an isolated pair of neutral Mn and I atoms, lowest electronic state found by scalar-relativistic r2SCAN -> energy of the HOMO with the atoms 2.2 Å apart -4.45 eV